DD-r2SCANH with spin-orbit coupling predicts that NaSb (P2_1/c) has an E_g^dir − E_g (DD-r2SCANH) of 0.14 eV.
DD-r2SCANH with spin-orbit coupling gives LiYTe2 (R-3m) an E_g^dir − E_g (DD-r2SCANH) of 1.23 eV.
DD-r2SCANH predicts that MgS2O7 (C2) has an E_g^dir − E_g (DD-r2SCANH) of 0.00 eV.
DD-r2SCANH with spin-orbit coupling gives BaO2 (P6_3/mmc) an E_g^dir − E_g (DD-r2SCANH) of 0.19 eV.